Computed values

## LaYPd2 (space group P4/mmm)
PET-OMat-S (machine-learned potential) results
incompressibility: 77 GPa

## BaEu4Li (space group P4/mmm)
DFT (PBEsol) results
incompressibility: 14 GPa

## InMgF3 (space group Pm-3m)
PET-MAD-S 1.6 (machine-learned potential) results
incompressibility: 72 GPa

## YSi2TaO8 (space group I-4m2)
DFT (PBEsol) results
incompressibility: 215 GPa